Task: estimate the PBEsol ΔSCF on r2SCAN+rVV10 geometries result for a surface Al atom (bonded to 3 O, and to N of the adsorbate; 0.3 Å above the adsorbate-free surface's top heavy atom) beside intact adsorbed NH3 on pristine α-Al₂O₃(0001) (coverage = 0.73/nm2) (remark: its calibration, in a metal, may not carry over).
Answer: Al 2p3/2 core-electron binding energy (CEBE) from the adsorbate-free substrate's vacuum level on a scale anchored to one measured line 78.34 eV